Computed values

GGA-PBEsol predicts that a thin (001)-oriented layer of In (about 13 Å thick, with Zn for the outermost In) has a work function of 3.96 eV. PBE+D3(BJ) predicts that a sheet of Janus PtSSe in P3m1 (2 layers) (remark: doubtful) has an ionization energy of 5.70 eV. r²SCAN gives a lead-for-silver substitution (Pb_Ag) in AgAuF₄ in No. 69 (1 in 4) a substitution energy of -2.69 eV. r²SCAN predicts that ordered Si₀.₅Ge₀.₅ in No. 156 has a calculated widest gap near the Fermi level of 0.642 eV and a calculated gap between filled and empty levels of 0.642 eV. When Si0.5Ge0.5 (alloy, amorphous) is measured, the optical gap is 1.45 eV (film, hydrogenated a-Si,Ge:H, about 50 at.% Ge, glow discharge, Tauc plot). GGA-PBEsol predicts that the (110) surface of CsCl-type CsAu in Pm-3m (6.2 Å film) (remark: doubtful: it includes the strain energy of another functional's geometry) has a surface energy of 0.16 J/m2. HSE06@PBE gives the (010) surface of Li2PdO2 in Immm (7.6 Å film) a calculated band gap of 2.77 eV. HSE predicts that the AlAs₂In₂P(010) surface in No. 8 (8.3 Å film) has an electron affinity of 3.68 eV. GGA-PBEsol gives Al₂Se₄Zn in No. 82 (remark: doubtful: it includes the strain energy of another functional's geometry) a formation energy of -0.78 eV/atom. PBE+D3(BJ) gives a neutral W vacancy in WMoSe3Te in P3m1 (24-atom cell, from the pure elements) a formation energy of 4.75 eV. GGA-PBE predicts that a two-dimensional (2D) nanosheet of 3R-S₂W (2 layers) has a hole mass (harmonic mean over directions) of 0.986 m_e. GGA-PBE predicts that the B27 BFe(010) surface (7.4 Å film) has a work function of 4.80 eV. As measured, BFe (Pnma) has a work function of 3.6 eV. PBEsol+D3(BJ) predicts that the wurtzite GaP(11-20) surface in No. 186 (5.8 Å film) has an electron affinity of 4.63 eV. Measurements on GaP (F-43m) find an electron affinity of 4 eV (300 K).